DFT results

r2SCAN predicts that In<sub>3</sub>Ru in P4<sub>2</sub>/mnm, #136 has an elastic compliance sum S<sub>11</sub> + S<sub>12</sub> at 0 K of 6.69 1/TPa, an elastic compliance S<sub>13</sub> at 0 K of -3.78 1/TPa and an elastic compliance S<sub>33</sub> at 0 K of 12.6 1/TPa.